Simulation summary

- Cs2KUBr6 in Fm-3m: r2SCAN+U distance to the next valence band of its spin 0.00 eV, distance to the valence top of the other spin 2.63 eV
- AgCrO<sub>6</sub>Pu in P-31c: r2SCAN meta-GGA states at Fermi level with spin-orbit coupling 0.35 per eV per atom
- CaCu<sub>8</sub>P<sub>4</sub> in I4/m: r2SCAN meta-GGA (remark: elastically unstable) elastic constant (C16) -11.9 GPa
- Au1 N4 Ti5 in R$\bar{3}$m, no. 166: r2SCAN meta-GGA absorption of a small sphere in water (400 to 700 nm) 29 μm²/μm³, absorption of a small sphere in water (700 to 1350 nm) 3.8 μm²/μm³